Simulation summary

With r2SCAN+rVV10, we obtain for GeSb2Po2Te2 (R-3m) a volume of 31.8 Å³ per atom.